Within ωB97X-D3(BJ), gaseous Mo(MeCp)(CO)2(NO)⁻ (doublet, anion of: dicarbonyl(methylcyclopentadienyl)(nitrosyl)molybdenum) is found to have a θ_C-Mo-N of 96 degrees and a MeCp-Mo-N angle of 122 degrees.